ordered Na0.8Li0.2I (space group Immm, orthorhombic), (100)-oriented surface, 8.9 Å film
functional: PBEsol
surface energy: 0.21 J/m²

WPd3 (space group I4/mmm, tetragonal), Li at the Pd position (site 2 of 2), 3.7% Li
functional: r²SCAN
lattice constant a: 3.839 Å
lattice constant c: 8.023 Å
mean distance from the doped site to its 12 nearest neighbours: 2.731 Å
change in volume per atom: -0.348 %

ordered Rb0.5Li0.5Br (space group Immm, orthorhombic)
functional: PBEsol
electron effective mass: 0.36 electron masses

TiVO4, (110) film, about 14 Å thick ({112} on the underlying tetragonal axes)
functional: r²SCAN
magnetic moment: 0.17 μB per atom

Ni2Zr3Ge4 (space group C2/m, monoclinic), neutral Zr vacancy (8-fold site), 27-atom cell
functional: r²SCAN
density of states within about 0.4 eV of the Fermi level: 0.484 states/eV per atom

MgAuZn2 (space group I-4m2)
functional: PET-MAD-S 1.6 (machine-learned potential)
bulk modulus: 84 GPa

Na4GaI5 (space group C2/m, monoclinic)
functional: PET-MAD-S 1.6 (machine-learned potential)
volume: 33.6 Å³ per atom

Mg2HfPt3 (space group P-3m1, trigonal)
functional: r²SCAN
density of states within about 0.4 eV of the Fermi level: 0.444 states/eV per atom

K2CuSb (space group Cmcm, orthorhombic), Na at the K position, 1 in 16
functional: optB88-vdW
theoretical widest gap near the Fermi level: 1.088 eV
theoretical gap between filled and empty levels: 1.088 eV

YAP (YAlO3), H at the O position (5-fold site), 8.33% H
functional: HSE06
lattice constant a: 5.262 Å
lattice constant b: 7.374 Å
lattice constant c: 5.262 Å
mean distance from the doped site to its 2 nearest neighbours: 2.010 Å
change in volume per atom: 0.707 %

LiFeTi2O6 (space group R3, rhombohedral)
functional: HSE06
remark: not the ground state
magnetic moment: 0.50 μB per atom

LiCu2TaSe4 (space group P-42m, tetragonal), As at the Se position, 1 in 16
functional: LDA
remark: doubtful: it includes the strain energy of another functional's geometry
substitution energy: 2.03 eV